SOGGA gives Ni₇Sn₈ (space group P2/m, monoclinic) a density of states N(E) averaged over approximately EF ± 0.4 eV of 0.427 states/eV per atom.
r2SCAN+D3(BJ)-ATM predicts that Magnéli phase Ti₆O₁₁ (space group P-1, triclinic) has a density of states N(E) averaged over approximately EF ± 0.4 eV of 0.422 states/eV per atom, an electron spin polarization in an energy window around EF of 53.04 % and a largest single-site spin moment (m_max) of 0.387 μB.
DFT-LDA predicts that Ru substituting for Rh in Rh2Pd (space group I4/mmm) (1 in 18) has a density of states N(E) averaged over approximately EF ± 0.4 eV of 1.583 states/eV per atom.
TM predicts that Te substituting for S in Hf2S (space group P63/mmc) (1 in 8) has a density of states N(E) averaged over approximately EF ± 0.4 eV of 0.449 states/eV per atom.